DFT results

DFT (LDA) predicts that CaLaSe2 (P4/mmm, tetragonal) has a formation enthalpy of -2.05 eV per atom.
WC predicts that Ba2HfOS3 (Immm, orthorhombic) has a formation enthalpy of -2.34 eV per atom.
SevenNet-0 (machine-learned potential) predicts that W2TiMoTe8 (Pmm2, orthorhombic) (remark: doubtful: it includes the strain energy of another functional's geometry) has a formation enthalpy of -0.35 eV per atom.
PET-OMAD-S (machine-learned potential) gives HfNb4 (C2/m, monoclinic) a formation enthalpy of 0.05 eV per atom.
DFT-r2SCAN gives Cu2ZnPbSe3Te (Cm, monoclinic) (remark: doubtful: it includes the strain energy of another functional's geometry) a formation enthalpy of -0.36 eV per atom.
DFT-HSE06 gives NbTaInC (P-3m1, trigonal) a formation enthalpy of -0.55 eV per atom.
As measured, CoSi2 (Fm-3m) has a formation enthalpy of -24.6 kcal/mol (298 K). RPA@r²SCAN gives cobalt disilicide (CoSi2) (C2/m, monoclinic) (remark: doubtful: it includes the strain energy of another functional's geometry) a formation enthalpy of -0.19 eV per atom.
DFT (LDA) predicts that Ti2CrRh (P4/mmm, tetragonal) (remark: doubtful: it includes the strain energy of another functional's geometry) has a formation enthalpy of -0.49 eV per atom.